MgIrSi in Pnma by DFT (r2SCAN) => compression modulus 160 GPa
calcium hydrogen difluoride in No. 70 by DFT (r2SCAN) => compression modulus 61 GPa